crystal & symmetry & system & functional & remark & defect formation energy [eV] \\
\hline
Sr4CaTe5 & I4/mmm & neutral Te vacancy (next to 6 Sr), 30-atom cell, from the pure elements & MACE-MPA-0+D3(BJ) (machine-learned potential) & - & 4.17 \\
NbZrO$_{4}$ & C2/m, No. 12 & Zr$_\text{Nb}$ (q = 0) center, 36-atom simulation cell, with respect to the elemental phases & PET-OMAD-S (machine-learned potential) & - & -2.41 \\
V$_{4}$MgO$_{10}$ & P$\bar{1}$, No. 2 & Vac$_\text{O}$ (q = 0) center (site 3 of 5), 30-atom simulation cell, with respect to the elemental phases & r²SCAN+D3(BJ)-ATM & doubtful: it includes the strain energy of another functional's geometry & 4.83 \\
Al$_{4}$Pd$_{4}$Ca$_{3}$ & I$\bar{4}$2m, No. 121 & V$_\text{Ca}$ (q = 0) center, 33-atom simulation cell, with respect to the elemental phases & r²SCAN+D3(BJ) & - & 2.96 \\
ScY$_{3}$Mg$_{2}$ & P4/mmm, No. 123 & Y$_\text{Sc}$ (q = 0) center, 54-atom simulation cell, with respect to the elemental phases & HSE06 & doubtful: it includes the strain energy of another functional's geometry & 0.15 \\
AgNaRbSb & P2$_{1}$/m, No. 11 & Rb$_\text{i}$ (q = 0) center, 32-atom simulation cell, with respect to the elemental phases & SevenNet-l3i5+D3(BJ) (machine-learned potential) & - & 0.44 \\
CuK$_{3}$C$_{4}$N$_{4}$ & R3c, No. 161 & N$_\text{C}$ (q = 0) center (3-fold site), 24-atom simulation cell, with respect to the elemental phases & PBEsol & - & 0.86 \\
Mo$_{4}$SSe$_{5}$Te$_{2}$ & P1, No. 1 & V$_\text{Se}$ (q = 0) center (site 3 of 5), 24-atom simulation cell, with respect to the elemental phases & rVV10 & doubtful: it relaxed to a cell whose proportions differ from the given one's by over 8% & 2.99 \\
AlGaBP$_{3}$ & P3m1, No. 156 & B$_\text{P}$ (q = 0) center (site 2 of 6), 48-atom simulation cell, with respect to the elemental phases & r²SCAN+D3(BJ)-ATM & - & 2.99 \\
AlGa$_{2}$BAs$_{4}$ & Cm, No. 8 & V$_\text{As}$ (q = 0) center (site 4 of 4), 48-atom simulation cell, with respect to the elemental phases & LDA & doubtful: it includes the strain energy of another functional's geometry & 3.67 \\
Hg$_{6}$S$_{2}$Se$_{3}$Te & P$\bar{4}$m2, No. 115 & V$_\text{S}$ (q = 0) center, 24-atom simulation cell, with respect to the elemental phases & HSE06 & doubtful: it includes the strain energy of another functional's geometry & 1.04 \\
YSc2RhAl3Si2 & Amm2 & neutral Rh vacancy, 36-atom cell, from the pure elements & rSCAN & doubtful: it includes the strain energy of another functional's geometry & 3.76 \\
VInBaF$_{6}$ & P3m1, No. 156 & neutral native vanadium interstitial, 27-atom simulation cell, with respect to the elemental phases & HSE06 & doubtful: it includes the strain energy of another functional's geometry & 0.26 \\
Pd3Ag2Al & C2/m & neutral Ag vacancy (site 2 of 3), 36-atom cell, from the pure elements & PET-MAD-S 1.6 (machine-learned potential) & - & 0.37 \\
In4AlN5 & Cm & neutral Al interstitial, 30-atom cell, from the pure elements & r²SCAN+D3(BJ)-ATM & - & 3.17 \\
Zn$_{2}$MgSr$_{5}$ & Fmmm, No. 69 & Mg$_\text{Zn}$ (q = 0) center, 32-atom simulation cell, with respect to the elemental phases & LDA & doubtful: it includes the strain energy of another functional's geometry & 0.19 \\
SnCdPbS$_{3}$ & P3m1, No. 156 & Cd$_\text{Pb}$ (q = 0) center, 24-atom simulation cell, with respect to the elemental phases & HSE06 & - & -0.05 \\
Sn$_{3}$Pt$_{4}$MgCa$_{2}$ & P$\bar{4}$m2, No. 115 & Sn$_\text{Pt}$ (q = 0) center (site 2 of 3), 30-atom simulation cell, with respect to the elemental phases & r2SCAN & - & 1.40 \\
vanadium(III) fluoride (VF$_{3}$) & Pm$\bar{3}$m, No. 221 & neutral native vanadium interstitial, 32-site supercell, μ_F at the F-rich limit & r2SCAN & doubtful & 14.17 \\
Lu$_{3}$Y$_{2}$LaO$_{9}$ & Cm, No. 8 & V$_\text{Lu}$ (q = 0) center (site 2 of 3), 30-atom simulation cell, with respect to the elemental phases & MACE-MPA-0+D3(BJ) (machine-learned potential) & - & 12.99 \\
SnRh$_{5}$YP$_{2}$ & P4/mmm, No. 123 & V$_\text{P}$ (q = 0) center, 36-atom simulation cell, with respect to the elemental phases & HSE06 & doubtful: it includes the strain energy of another functional's geometry & 4.45 \\
Sn$_{4}$Cu$_{3}$PdSr$_{2}$ & P$\bar{4}$m2, No. 115 & V$_\text{Cu}$ (q = 0) center (4-fold site), 30-atom simulation cell, with respect to the elemental phases & BLYP & doubtful: it includes the strain energy of another functional's geometry & 0.21 \\
PtCa$_{2}$O$_{4}$ & Cmmm, No. 65 & V$_\text{O}$ (q = 0) center (4-fold site), 28-atom simulation cell, with respect to the elemental phases & MACE-MPA-0 (machine-learned potential) & - & 3.24 \\
Nb3MoCo8 & Cm & neutral Nb-on-Co antisite (site 6 of 6), 36-atom cell, from the pure elements & SOGGA & doubtful: it includes the strain energy of another functional's geometry & 0.26 \\
ScPd2Ni & P4/mmm & neutral Ni vacancy, 32-atom cell, from the pure elements & PET-OMat-S (machine-learned potential) & - & 1.01 \\
AlGa$_{2}$N$_{2}$As & Pm, No. 6 & V$_\text{N}$ (q = 0) center (site 2 of 4), 24-atom simulation cell, with respect to the elemental phases & HSE06 & doubtful: it includes the strain energy of another functional's geometry & 2.14 \\
marcasite iron(II) disulfide & Pnnm, No. 58 & Fe$_\text{i}$ (q = 0) center, 24-site supercell, μ_Fe at the Fe-rich limit & LDA & - & 2.38 \\
Hf2ZrNbN4 & Pmm2 & neutral Hf vacancy (site 1 of 2), 32-atom cell, from the pure elements & PBEsol & - & 2.68 \\
CaNi3O4 & Pm-3n & neutral Ca vacancy, 32-atom cell, from the pure elements & PBEsol & doubtful & 6.51 \\
Bi$_{2}$Mn$_{2}$Ca & P$\bar{3}$m1, No. 164 & V$_\text{Bi}$ (q = 0) center, 30-atom simulation cell, with respect to the elemental phases & LDA & doubtful: it includes the strain energy of another functional's geometry & 3.53 \\
ordered Ge$_{0.125}$Si$_{0.875}$ & Pmma, No. 51 & V$_\text{Si}$ (q = 0) center (site 5 of 5), 32-site supercell, μ_Si at the Si-rich limit & HSE06 & doubtful: it includes the strain energy of another functional's geometry & 4.01 \\
Tc$_{2}$P$_{3}$ & C2/m, No. 12 & C$_\text{i}$ (q = 0) center, 30-site supercell, μ_P at the P-rich limit & HSE06 & doubtful: it includes the strain energy of another functional's geometry & 3.20 \\